Relaxed structures from a DFT study of these cases:
- C on O's site with added H near the interface of amorphous HfO2 on amorphous InGaZnO4
- C on O's site near the interface of amorphous HfO2 on amorphous InGaZnO4

They can include metastable forms and reference structures, such as a clean host or a free molecule. Learned potentials proposed many of the starting structures, and made any amorphous part.

A periodic cell (CGa20Hf40In20O159Zn20, charge +3, net moment 1 μB), relaxed in r2SCAN:
260
Lattice="11 0 0 0 11 0 0 0 26.3517" pbc="T T T"
O 7.786 0.978 0.029
O 6.029 8.279 0.131
O 5.273 10.944 0.399
O 4.32 5.617 0.465
O 10.055 7.796 0.528
O 3.361 8.099 0.721
In 9.49 2.323 0.866
Ga 1.236 4.123 0.886
Zn 5.277 1.902 1.011
C 10.001 6.947 1.516
Zn 6.986 7.433 1.618
O 7.682 9.592 1.588
In 9.781 9.809 1.609
O 0.862 10.021 1.568
In 1.896 0.89 1.797
In 4.806 9.402 1.764
O 7.059 5.331 1.875
Zn 7.315 0.491 2.048
O 0.764 2.674 2.014
O 3.704 1.949 2.217
O 1.67 5.273 2.184
In 3.562 6.404 2.293
O 8.846 7.175 2.349
O 6.652 2.316 2.374
O 9.324 0.808 2.502
O 9.235 3.612 2.742
Ga 0.504 6.635 2.688
O 5.351 7.609 2.783
O 3.199 10.276 2.772
Zn 5.988 4.021 2.925
Ga 8.619 5.341 2.956
O 1.869 7.719 3.084
O 5.89 10.687 3.323
Ga 1.577 9.506 3.5
Zn 3.135 3.137 3.553
O 4.36 4.707 3.565
Zn 4.26 0.637 3.701
O 10.35 9.27 3.749
In 0.182 3.767 3.807
O 1.225 0.492 3.949
Zn 8.107 2.377 3.894
O 10.39 5.789 3.982
In 10.209 0.347 4.535
O 7.752 5.962 4.554
In 9.235 7.692 4.662
O 1.957 3.87 4.844
In 5.766 7.257 4.788
Ga 6.871 10.35 4.816
O 3.637 6.849 4.877
O 6.719 3.304 4.988
O 7.356 8.625 4.972
O 8.173 0.685 5.148
O 3.724 1.674 5.235
O 10.253 2.535 5.183
O 2.067 9.408 5.37
In 3.594 4.927 5.66
Ga 7.232 4.791 5.93
In 1.997 0.56 6.038
Zn 5.388 2.131 6.037
Ga 3.006 8.029 6.112
O 5.954 0.093 6.242
O 5.655 5.692 6.283
O 10.967 10.708 6.434
O 9.931 7.561 6.592
O 4.796 8.461 6.641
Ga 10.684 3.031 6.922
Zn 0.444 8.79 6.859
Ga 7.752 0.995 7.058
O 8.327 4.896 7.395
O 1.864 7.399 7.383
Ga 4.897 10.138 7.435
O 0.079 4.745 7.453
O 1.026 1.875 7.585
O 6.472 2.264 7.635
O 3.296 4.502 7.634
Ga 9.772 6.075 7.627
O 3.144 10.676 7.646
O 9.204 2.168 7.727
Zn 5.568 6.993 7.771
O 8.475 10.57 7.967
Zn 1.729 5.6 8.179
In 10.404 0.381 8.411
O 7.224 7.283 8.687
O 0.617 9.535 8.815
In 7.821 3.451 8.928
O 5.785 10.431 8.977
Zn 2.039 2.26 9.158
In 7.585 9.216 9.248
Ga 2.404 10 9.249
Ga 4.223 4.527 9.323
O 4.532 6.437 9.278
O 10.297 6.665 9.348
Zn 5.509 1.383 9.44
O 3.955 2.662 9.541
O 6.122 4.474 10.024
O 3.681 8.904 9.965
O 2.408 5.412 10.134
Ga 10.913 8.345 10.081
O 2.166 0.465 10.27
O 7.192 1.942 10.254
O 10.106 0.922 10.373
O 9.006 3.979 10.606
In 6.36 6.608 10.566
Ga 3.175 7.156 10.56
O 9.29 9.053 10.587
Ga 9.639 5.699 10.798
O 1.375 2.753 10.943
O 1.421 7.941 11.069
O 6.507 8.802 11.079
Ga 4.922 9.836 11.113
O 5.07 0.655 11.291
In 8.341 0.665 11.369
Zn 0.651 0.618 11.547
In 3.407 1.834 11.574
O 8.201 6.46 11.632
Zn 6.798 3.367 11.694
Ga 1.72 4.404 11.657
O 0.002 5.204 11.921
O 4.574 6.757 11.887
O 3.536 3.924 12.109
In 9.864 3.255 12.474
In 8.606 8.47 12.553
O 0.284 9.971 12.576
O 4.21 9.392 12.769
O 7.938 2.188 12.887
Ga 4.493 5.226 12.881
Ga 1.068 8.349 12.963
O 8.144 10.53 13.051
O 10.782 1.569 13.187
O 6.233 4.562 13.156
O 2.662 1.021 13.333
O 2.021 6.705 13.437
O 10.406 7.49 13.352
Zn 5.522 8.239 13.455
O 1.203 3.928 13.588
Zn 7.793 5.836 13.737
O 7.234 7.66 13.85
O 9.392 4.619 14.021
Zn 10.262 10.739 13.967
Hf 0.238 5.738 14.127
Zn 3.289 10.322 14.139
Hf 1.429 2.123 14.452
Hf 7.459 1.01 14.639
O 4.271 5.514 14.707
O 1.862 8.87 14.736
O 5.685 2.286 15.041
Hf 3.007 7.133 15.246
O 4.732 8.213 15.299
Hf 5.714 4.265 15.37
O 8.994 10.934 15.442
O 0.676 0.343 15.552
O 7.362 5.274 15.745
O 6.104 10.855 15.683
O 8.447 2.403 15.766
O 2.881 2.628 15.824
O 1.654 5.667 15.825
O 0.11 2.834 15.937
O 10.21 6.054 15.92
O 3.373 10.732 16.054
Hf 9.208 4.304 16.222
Hf 4.522 1.294 16.465
Hf 10.031 1.201 16.636
Hf 5.865 9.076 16.708
Hf 1.347 9.75 16.689
O 7.561 8.125 16.916
O 2.442 7.869 17.113
O 10.831 8.31 17.151
O 5.378 4.28 17.297
Hf 1.761 3.377 17.443
Hf 0.607 6.444 17.429
O 10.875 4.368 17.678
O 5.122 7.419 17.882
O 10.461 10.64 17.905
O 5.849 1.463 17.988
O 8.315 4.668 18.027
Hf 6.793 6.159 18.105
Hf 9.066 8.821 18.14
O 3.482 2.302 18.228
O 9.376 2.066 18.375
O 2.265 10.25 18.358
O 2.118 5.168 18.53
O 5.135 9.921 18.495
O 1.057 1.949 18.593
O 7.981 10.467 18.589
Hf 3.625 8.488 18.951
Hf 5.249 3.209 19.058
O 8.113 7.256 19.193
O 10.575 6.166 19.328
Hf 9.786 3.929 19.354
Hf 2.56 0.883 19.613
O 1.733 7.767 19.605
Hf 6.312 0.252 19.705
Hf 9.638 0.496 19.692
O 5.875 5.285 19.654
O 6.87 2.477 20.095
O 10.002 8.91 20.067
O 4.554 1.275 20.33
Hf 1.366 5.778 20.32
O 2.987 9.92 20.598
O 0.452 0.19 20.67
O 4.168 3.825 20.693
O 0.47 4.03 20.682
O 4.306 7.602 20.672
O 8.723 4.94 20.752
O 9.589 2.311 20.886
Hf 0.956 9.098 20.905
O 8.108 0.099 20.98
Hf 9.221 6.991 20.967
O 2.276 2.018 21.326
Hf 4.687 5.651 21.447
O 5.876 10.016 21.424
Hf 7.551 3.532 21.663
O 0.246 7.12 21.688
Hf 0.391 2.323 21.848
O 7.638 7.995 21.831
O 2.581 5.895 21.917
Hf 4.145 2.326 22.214
O 6.529 5.229 22.23
Hf 4.141 9.23 22.234
Hf 7.635 9.93 22.531
O 2.118 8.679 22.582
O 6.199 2.352 22.819
O 4.005 0.201 22.856
O 9.054 6.289 23.012
O 4.234 4.28 23.119
O 9.743 9.273 23.052
O 5.122 7.559 23.26
O 0.739 0.943 23.415
O 8.575 3.354 23.386
Hf 1.59 6.919 23.372
O 0.366 3.5 23.542
Hf 7.085 6.715 23.512
O 8.641 0.586 23.696
O 3.266 2.186 24.159
Hf 10.358 10.78 24.312
O 6.272 10.996 24.322
O 7.608 8.591 24.356
Hf 9.712 4.653 24.515
O 0.053 6.289 24.538
Hf 7.349 2.008 24.552
O 2.965 6.236 24.645
Hf 9.689 7.859 24.739
O 3.786 9.324 24.747
Hf 4.22 0.351 24.827
O 0.559 8.931 24.786
Hf 1.278 2.257 24.93
O 5.853 5.685 24.93
Hf 4.164 4.244 25.094
O 8.438 6.176 25.313
Hf 4.488 7.317 25.415
O 5.485 2.672 25.58
O 8.294 3.496 25.823
O 9.278 9.802 25.791
O 10.792 1.189 25.876
Hf 7.185 9.97 25.89
O 2.443 0.511 26.042
O 2.483 3.551 26.076
O 10.827 3.859 26.106
In 1.975 9.371 26.186
Zn 7.11 5.005 26.323

A periodic cell (CGa20Hf40In20O159Zn20, charge +3, net moment 1 μB), relaxed in r2SCAN:
260
Lattice="11 0 0 0 11 0 0 0 26.3517" pbc="T T T"
O 7.837 0.99 0.049
O 4.319 5.696 0.45
O 5.113 0.064 0.471
In 9.498 2.305 0.839
Ga 1.231 4.121 0.85
O 3.415 8.141 0.782
Zn 5.131 1.998 1
O 10.214 7.031 1.013
Zn 6.751 7.081 1.282
O 7.503 9.797 1.521
C 8.959 7.031 1.692
O 0.761 10.079 1.654
O 6.85 5.158 1.781
In 4.898 9.472 1.802
In 1.874 0.926 1.855
In 9.663 9.951 1.88
Zn 7.156 0.593 2.011
O 1.597 5.456 1.969
O 0.78 2.754 2.065
O 3.645 2.022 2.284
In 3.529 6.476 2.282
O 6.563 2.349 2.378
Ga 0.455 6.779 2.516
O 9.266 0.935 2.607
O 8.951 8.007 2.574
O 9.198 3.671 2.68
Ga 8.483 5.367 2.731
O 5.411 7.607 2.685
O 3.167 10.303 2.784
Zn 5.848 3.987 3.021
O 1.766 7.84 3.029
O 5.834 10.707 3.438
Zn 3.014 3.154 3.65
O 4.233 4.762 3.561
Ga 1.514 9.607 3.584
Zn 4.203 0.67 3.736
O 10.363 5.968 3.749
Zn 8.077 2.406 3.837
In 0.099 3.913 3.783
O 1.252 0.644 4.022
O 10.451 9.479 3.994
O 7.767 6.027 4.41
In 10.236 0.524 4.667
In 5.814 7.36 4.708
In 9.262 7.776 4.709
O 1.857 4.062 4.845
O 3.665 7.006 4.794
O 6.699 3.379 4.942
Ga 6.878 10.426 4.893
O 7.376 8.704 5.08
O 8.17 0.772 5.208
O 10.215 2.693 5.202
O 3.712 1.791 5.251
O 2.089 9.51 5.416
In 3.561 5.08 5.619
Ga 7.256 4.885 5.837
In 2.027 0.661 6.103
Zn 5.385 2.221 6.053
Ga 3.05 8.126 6.108
O 5.684 5.803 6.196
O 5.947 0.188 6.298
O 0.012 10.82 6.528
O 9.969 7.622 6.615
O 4.82 8.538 6.658
Ga 10.684 3.138 6.947
Zn 0.476 8.873 6.876
Ga 7.754 1.078 7.103
O 8.329 4.964 7.325
O 1.9 7.452 7.348
O 0.071 4.843 7.488
Ga 4.911 10.198 7.475
O 1.045 2.003 7.595
O 6.478 2.365 7.635
O 3.331 4.589 7.585
Ga 9.746 6.157 7.667
Zn 5.613 7.042 7.736
O 3.165 10.756 7.688
O 9.222 2.246 7.757
O 8.484 10.654 8.012
Zn 1.746 5.663 8.161
In 10.415 0.467 8.464
O 7.27 7.314 8.67
O 0.631 9.581 8.848
In 7.815 3.54 8.913
O 5.804 10.483 9.015
Zn 2.033 2.335 9.184
O 4.559 6.502 9.248
In 7.603 9.25 9.245
Ga 4.234 4.589 9.29
Ga 2.413 10.053 9.272
Zn 5.508 1.447 9.45
O 10.29 6.732 9.378
O 3.954 2.727 9.535
O 6.127 4.527 10.007
O 3.688 8.956 9.983
O 2.443 5.444 10.114
Ga 10.924 8.403 10.117
O 7.203 1.997 10.23
O 2.164 0.524 10.281
O 10.114 0.984 10.423
Ga 3.197 7.195 10.549
O 9.022 4.023 10.585
In 6.368 6.648 10.554
O 9.291 9.107 10.604
Ga 9.651 5.738 10.816
O 1.36 2.806 10.957
O 1.438 7.945 11.076
O 6.513 8.817 11.064
Ga 4.949 9.878 11.121
O 5.077 0.705 11.299
In 8.314 0.682 11.348
Zn 0.67 0.623 11.576
In 3.409 1.875 11.583
O 8.199 6.486 11.634
Zn 6.812 3.383 11.689
Ga 1.735 4.454 11.656
O 0.02 5.233 11.919
O 4.58 6.778 11.876
O 3.525 3.952 12.132
In 9.892 3.239 12.431
O 0.29 9.945 12.547
In 8.597 8.481 12.559
O 4.252 9.428 12.783
O 7.947 2.19 12.865
Ga 4.5 5.256 12.878
Ga 1.077 8.325 12.969
O 8.055 10.527 13.007
O 6.227 4.559 13.145
O 10.782 1.555 13.195
O 2.642 1.01 13.309
O 2.03 6.68 13.435
O 10.404 7.491 13.359
Zn 5.538 8.269 13.491
O 1.183 3.916 13.591
Zn 7.788 5.826 13.74
O 7.239 7.655 13.863
Zn 10.296 10.712 13.949
O 9.389 4.602 13.987
Hf 0.228 5.724 14.125
Zn 3.279 10.322 14.14
Hf 1.432 2.119 14.452
Hf 7.432 0.956 14.596
O 4.274 5.499 14.712
O 1.865 8.842 14.737
O 5.664 2.231 15.012
Hf 3.006 7.109 15.258
O 4.723 8.195 15.32
Hf 5.696 4.212 15.351
O 8.98 10.865 15.372
O 0.68 0.296 15.516
O 8.437 2.345 15.711
O 7.344 5.219 15.726
O 6.11 10.807 15.708
O 2.883 2.599 15.833
O 1.649 5.643 15.817
O 0.099 2.774 15.933
O 10.197 6.002 15.916
O 3.365 10.714 16.048
Hf 9.201 4.244 16.188
Hf 4.534 1.247 16.474
Hf 10.008 1.131 16.561
Hf 1.326 9.71 16.695
Hf 5.859 9.021 16.752
O 7.53 8.013 16.931
O 2.419 7.823 17.134
O 10.818 8.242 17.135
O 5.374 4.193 17.282
Hf 0.603 6.388 17.422
Hf 1.77 3.317 17.466
O 10.89 4.314 17.654
O 10.494 10.581 17.83
O 5.099 7.357 17.899
O 5.869 1.402 18.008
O 8.318 4.576 17.978
Hf 6.775 6.08 18.075
Hf 9.057 8.719 18.14
O 3.484 2.218 18.236
O 9.35 1.967 18.302
O 2.287 10.207 18.341
O 2.119 5.113 18.545
O 5.133 9.855 18.536
O 7.987 10.375 18.566
O 1.041 1.942 18.66
Hf 3.569 8.438 18.987
Hf 5.252 3.134 19.065
O 8.1 7.147 19.193
Hf 9.813 3.778 19.298
O 10.569 6.097 19.318
Hf 9.704 0.415 19.622
Hf 2.564 0.794 19.636
O 5.846 5.202 19.636
Hf 6.336 0.187 19.718
O 1.694 7.735 19.689
O 9.985 8.848 20.006
O 6.857 2.42 20.152
Hf 1.364 5.741 20.331
O 4.565 1.183 20.356
O 0.528 0.129 20.601
O 8.647 4.765 20.593
O 3.005 9.859 20.607
O 4.148 3.727 20.69
O 0.436 3.999 20.721
O 4.322 7.536 20.702
O 9.682 2.185 20.787
O 8.173 0.087 20.936
Hf 9.231 6.719 20.91
Hf 0.826 9.085 21.032
O 2.281 1.939 21.365
Hf 4.66 5.545 21.416
O 6.02 9.911 21.452
Hf 7.524 3.489 21.701
O 0.166 7.003 21.74
Hf 0.401 2.256 21.842
O 2.563 5.859 21.931
O 7.827 7.829 21.882
Hf 4.143 2.226 22.246
O 6.476 5.185 22.245
Hf 4.215 9.179 22.19
Hf 7.939 9.773 22.388
O 2.115 8.613 22.621
O 10.117 9.581 22.607
O 4.045 0.113 22.857
O 6.172 2.313 22.865
O 8.95 5.733 22.893
O 4.189 4.21 23.105
O 8.664 2.973 23.29
Hf 1.53 6.881 23.383
O 5.273 7.688 23.36
O 0.695 0.856 23.451
O 0.394 3.43 23.542
Hf 7.18 6.636 23.566
O 8.533 0.153 23.982
O 3.295 2.088 24.217
Hf 10.449 10.562 24.35
Hf 9.69 4.473 24.387
O 8.031 8.48 24.363
O 6.154 0.064 24.511
Hf 7.332 1.891 24.545
O 2.966 6.217 24.617
O 10.975 6.199 24.564
O 3.641 9.276 24.823
Hf 4.134 0.232 24.872
O 5.832 5.694 24.897
O 0.532 8.739 24.919
Hf 1.252 2.174 24.968
Hf 4.111 4.298 25.069
O 8.423 6.026 25.319
Hf 4.477 7.359 25.389
Hf 9.728 7.586 25.374
O 5.603 2.94 25.694
O 8.33 3.42 25.699
Hf 7.342 9.992 25.831
O 10.74 1.111 25.857
O 2.338 0.49 26.09
O 2.487 3.517 26.069
O 10.834 3.76 26.083
O 9.442 9.568 26.107
Zn 6.882 4.622 26.252
O 6.086 8.326 26.31
In 1.938 9.36 26.348

A periodic cell (CGa20Hf40In20O159Zn20, charge +4), relaxed in r2SCAN:
260
Lattice="11 0 0 0 11 0 0 0 26.3517" pbc="T T T"
O 6.014 8.373 0.012
O 7.813 0.946 0.11
In 1.778 9.124 0.083
Ga 2.25 5.404 0.151
O 4.112 5.555 0.354
O 5.147 0.045 0.46
O 0.34 7.512 0.72
In 9.526 2.268 0.949
O 3.424 8.07 0.939
Zn 5.181 1.964 1.028
O 8.878 7.243 1.434
Zn 6.926 7.521 1.543
O 7.524 9.667 1.636
O 0.755 10.09 1.721
O 6.952 5.412 1.765
In 1.784 0.965 1.85
O 0.517 2.611 1.869
In 4.803 9.558 1.861
In 9.645 9.847 1.925
O 1.885 5.435 2.015
Zn 7.193 0.574 2.077
O 3.571 2.127 2.147
O 6.591 2.403 2.333
Ga 0.602 6.809 2.385
O 9.118 3.761 2.613
Ga 8.638 5.59 2.583
O 9.188 0.873 2.663
In 3.565 6.698 2.656
Zn 2.835 3.743 2.803
O 5.425 7.768 2.848
O 3.163 10.449 2.822
Zn 6.026 4.099 2.966
O 1.774 7.847 3.263
O 5.784 10.874 3.417
O 4.373 4.823 3.483
O 10.323 6.045 3.455
In 0.06 3.801 3.576
Ga 1.6 9.652 3.607
Zn 4.155 0.965 3.708
Zn 8.109 2.459 3.869
O 10.206 9.33 3.894
O 1.164 0.549 4.057
O 7.837 6.074 4.384
O 1.875 4.056 4.487
In 10.162 0.451 4.68
In 9.223 7.709 4.737
O 6.721 3.393 4.935
O 3.662 6.853 4.897
In 5.811 7.367 4.858
Ga 6.818 10.457 4.854
O 7.37 8.741 5
O 10.178 2.687 5.124
O 8.13 0.767 5.227
O 3.692 1.83 5.36
O 2.115 9.481 5.447
In 3.57 4.776 5.51
Ga 7.316 4.882 5.814
In 2.027 0.637 6.105
Zn 5.376 2.204 6.096
Ga 3.007 8.036 6.133
O 5.736 5.746 6.212
O 5.929 0.137 6.322
O 10.971 10.751 6.51
O 9.979 7.563 6.611
O 4.797 8.474 6.665
Ga 10.644 3.099 6.887
Zn 0.46 8.838 6.91
Ga 7.723 1.022 7.115
O 8.366 4.924 7.321
O 0.102 4.791 7.433
O 1.868 7.443 7.41
O 3.344 4.557 7.528
Ga 4.88 10.148 7.481
O 1.009 1.964 7.562
O 9.207 2.206 7.73
O 6.47 2.325 7.653
Ga 9.788 6.098 7.67
O 3.143 10.718 7.706
Zn 5.58 6.954 7.759
O 8.461 10.614 8.035
Zn 1.768 5.617 8.123
In 10.392 0.435 8.456
O 7.23 7.276 8.689
In 7.81 3.504 8.909
O 0.598 9.558 8.863
O 5.771 10.433 9.029
Zn 1.993 2.285 9.17
Ga 4.215 4.536 9.275
O 4.524 6.442 9.261
In 7.577 9.208 9.262
Ga 2.387 10.012 9.279
O 10.276 6.687 9.383
Zn 5.489 1.41 9.45
O 3.922 2.686 9.514
O 6.111 4.486 10.007
O 3.662 8.906 9.977
O 2.406 5.401 10.094
Ga 10.902 8.364 10.124
O 7.184 1.966 10.231
O 2.14 0.489 10.282
O 10.092 0.954 10.417
Ga 3.162 7.151 10.547
O 8.995 3.995 10.595
In 6.342 6.608 10.567
O 9.269 9.06 10.615
Ga 9.624 5.711 10.824
O 1.337 2.767 10.949
O 1.412 7.909 11.091
O 6.489 8.784 11.088
Ga 4.921 9.849 11.102
O 5.054 0.677 11.298
In 8.296 0.66 11.349
Zn 0.642 0.606 11.575
In 3.383 1.845 11.571
Ga 1.704 4.418 11.64
Zn 6.789 3.366 11.684
O 8.173 6.452 11.652
O 10.993 5.202 11.931
O 4.551 6.744 11.884
O 3.502 3.925 12.117
In 9.853 3.229 12.452
In 8.571 8.454 12.566
O 0.274 9.935 12.565
O 4.209 9.398 12.761
O 7.913 2.174 12.874
Ga 4.474 5.218 12.883
Ga 1.049 8.31 12.978
O 8.083 10.516 13.025
O 10.753 1.548 13.205
O 6.211 4.54 13.163
O 2.622 1.004 13.313
O 10.382 7.465 13.367
Zn 5.5 8.228 13.449
O 2.005 6.662 13.461
O 1.173 3.904 13.6
Zn 7.774 5.82 13.749
O 7.206 7.645 13.877
Zn 10.232 10.707 13.932
O 9.367 4.595 14.014
Hf 0.215 5.705 14.136
Zn 3.255 10.304 14.114
Hf 1.41 2.104 14.454
Hf 7.415 0.963 14.607
O 4.253 5.473 14.718
O 1.839 8.823 14.746
O 5.646 2.232 15.034
Hf 2.991 7.087 15.262
O 4.703 8.175 15.3
Hf 5.696 4.213 15.356
O 8.951 10.87 15.399
O 0.647 0.306 15.521
O 8.416 2.355 15.727
O 6.08 10.803 15.698
O 2.863 2.583 15.839
O 7.336 5.231 15.767
O 1.656 5.611 15.869
O 10.205 6 15.938
O 0.082 2.792 15.953
O 3.332 10.701 16.025
Hf 9.199 4.249 16.217
Hf 4.502 1.228 16.463
Hf 9.987 1.142 16.569
Hf 5.856 9.002 16.708
Hf 1.311 9.72 16.669
O 7.533 8.004 16.928
O 2.413 7.824 17.142
O 10.811 8.245 17.149
O 5.368 4.238 17.298
Hf 0.604 6.397 17.449
Hf 1.762 3.348 17.459
O 10.889 4.336 17.692
O 10.475 10.592 17.837
O 5.099 7.346 17.881
O 5.848 1.419 17.999
O 8.327 4.58 18.018
Hf 6.769 6.07 18.061
Hf 9.045 8.738 18.125
O 3.467 2.23 18.236
O 9.339 1.984 18.326
O 2.263 10.235 18.319
O 5.125 9.856 18.482
O 2.114 5.118 18.612
O 7.975 10.393 18.558
O 1.025 2 18.681
Hf 3.563 8.447 18.935
Hf 5.228 3.15 19.047
O 8.088 7.161 19.204
Hf 9.83 3.781 19.337
O 10.577 6.099 19.377
Hf 9.702 0.433 19.63
Hf 2.532 0.816 19.62
Hf 6.333 0.196 19.671
O 5.863 5.192 19.663
O 1.68 7.743 19.686
O 9.97 8.859 19.998
O 6.824 2.433 20.148
O 4.543 1.171 20.362
Hf 1.367 5.764 20.382
O 3.039 9.863 20.541
O 0.56 0.14 20.557
O 8.641 4.762 20.627
O 4.146 3.724 20.699
O 4.329 7.527 20.66
O 9.748 2.174 20.804
O 8.141 0.138 20.922
O 0.427 4.052 20.857
Hf 9.203 6.745 20.896
Hf 0.822 9.134 20.961
O 2.261 1.946 21.398
Hf 4.641 5.554 21.412
O 6.029 9.91 21.4
Hf 7.408 3.547 21.678
O 0.122 7.083 21.797
Hf 0.398 2.291 21.926
O 7.851 7.875 21.948
O 2.561 6 22.001
Hf 4.263 9.169 22.083
Hf 4.143 2.158 22.224
O 6.437 5.257 22.285
Hf 7.957 9.844 22.4
O 10.074 9.735 22.534
O 2.116 8.762 22.578
O 4.027 0.038 22.879
O 6.129 2.321 22.895
O 8.94 5.739 22.901
O 4.128 4.207 23.081
O 8.572 2.956 23.232
Hf 1.486 7.114 23.36
O 5.229 7.725 23.426
O 0.766 0.845 23.478
Hf 7.205 6.729 23.618
O 0.3 3.405 23.726
O 8.526 0.174 24.009
O 3.435 2.029 24.269
Hf 9.533 4.414 24.276
Hf 10.454 10.561 24.328
O 6.141 0.016 24.499
O 8.007 8.518 24.475
Hf 7.323 1.854 24.57
O 0.027 6.085 24.729
O 2.74 6.449 24.788
O 0.391 8.705 24.775
Hf 4.104 0.108 24.903
O 5.829 5.679 24.936
Hf 1.391 2.084 25.04
Hf 4.299 4.074 25.003
O 3.51 9.2 24.991
O 8.415 6.051 25.298
Hf 4.495 7.351 25.442
O 5.723 2.849 25.701
O 8.387 3.374 25.71
O 10.686 1.295 25.792
C 0.428 5.412 25.831
O 2.463 3.634 25.895
Hf 9.657 7.619 25.858
Hf 7.296 10.003 25.868
O 2.277 0.432 26.077
O 9.439 9.652 26.162
O 10.571 4.606 26.256
Zn 7.069 4.792 26.29
